Compound, System, Method, Quadrupole coupling eQVzz/h of ⁶⁹Ga [MHz], Net spin on the atom (in its Voronoi cell) [electrons]
beta-Ga2O3, "pair made of Zr incorporated on the Ga sublattice and Ca incorporated on the Ga sublattice (Zr_Ga–Ca_Ga), charge +1, spin 1/2, on the Ga site with 6 O at a mean 2.00 Å and the Ga site with 6 O at a mean 2.00 Å, about C1 symmetry, nucleus: Ga with 4 O at 1.80 to 1.91 Å, 1.91 Å from the atom with the most spin", DD-PBE0 on HSE06 geometries, 37.6, -0.005
hexagonal GaN, "Ca incorporated on the Ga sublattice (Ca_Ga), charge 0, spin 1/2, about Cs symmetry, nucleus: Ga with 4 N at 1.93 to 1.95 Å, 4.67 Å from the atom with the most spin, mean of 2 alike", PBEsol on HSE06 geometries, -3.80, 0.003